According to rSCAN, Tl₄SbBi₃ (P-43m) has a formation energy from the elements of 0.1 eV atom⁻¹.
At the PET-OMAD-S (machine-learned potential) level, CuRu₂Ta (Fm-3m) shows a formation energy from the elements of -0.1 eV atom⁻¹.
At the HSE06 level, AgSc₅Se₈ (F-43m) shows a formation energy from the elements of -1.7 eV atom⁻¹.
According to PBEsol, Li4Al3 (Immm) has a formation energy from the elements of -0.1 eV atom⁻¹.
At the PBEsol level, PtZrGe (F-43m) shows a formation energy from the elements of -1.0 eV atom⁻¹.
According to r2SCAN, Cu₄LuLa₃O₄ (I4mm) has a formation energy from the elements of -1.9 eV atom⁻¹.
According to PBEsol, Ga₂Pd (I4/mcm) has a formation energy from the elements of -0.4 eV atom⁻¹.
At the SevenNet-0 (machine-learned potential) level, PbTl₂I₂Cl₂ (Cm) shows a formation energy from the elements of -1.0 eV atom⁻¹.
According to r2SCAN, Pt₄AlTa (F-43m) has a formation energy from the elements of -0.2 eV atom⁻¹.
At the HSE06 level, tristrontium dibismuthide (P-3m1) shows a formation energy from the elements of -1.0 eV atom⁻¹.
At the r2SCAN level, AgYSr₂Te₄ (P2/m) shows a formation energy from the elements of -1.5 eV atom⁻¹.
At the PBEsol level, Sn₄CO (P2/m) shows a formation energy from the elements of 0.1 eV atom⁻¹.
At the LDA level, AuZrCl₆ (P-1) (remark: doubtful: it includes the strain energy of another functional's geometry) shows a formation energy from the elements of -1.3 eV atom⁻¹.
At the MS2 level, GaBiO₃ (Cm) (remark: doubtful: it includes the strain energy of another functional's geometry) shows a formation energy from the elements of -1.7 eV atom⁻¹.
According to TM, RbBC (P63/mmc) (remark: doubtful: it includes the strain energy of another functional's geometry) has a formation energy from the elements of 0.4 eV atom⁻¹.
According to SevenNet-0 (machine-learned potential), Al₃Pd₂PtZr₃ (P-62m) has a formation energy from the elements of -0.9 eV atom⁻¹.
At the PBEsol level, MnBa₂TeO₆ (Fm-3m) (remark: not the ground state) shows a formation energy from the elements of -2.1 eV atom⁻¹.
At the PET-OMat-S (machine-learned potential) level, TaNi6In (P-6m2) shows a formation energy from the elements of -0.2 eV atom⁻¹.
At the BEEF-vdW level, Mo₅W₃ (Fmmm) shows a formation energy from the elements of 0.0 eV atom⁻¹.
At the HSE06 level, Lu₃SeP₂ (Immm) shows a formation energy from the elements of -1.9 eV atom⁻¹.
According to r²SCAN+D4, Zn₂Cd₂Be₃Te₇ (R3m) (remark: doubtful: it includes the strain energy of another functional's geometry) has a formation energy from the elements of -0.4 eV atom⁻¹.
At the SevenNet-0 (machine-learned potential) level, LaYAg2 (Amm2) shows a formation energy from the elements of -0.3 eV atom⁻¹.
At the r2SCAN level, Co₂Si₃ (P-3m1) shows a formation energy from the elements of -0.4 eV atom⁻¹.
According to rVV10+SOC, MgIrCuGa (F-43m) has a formation energy from the elements of -0.2 eV atom⁻¹.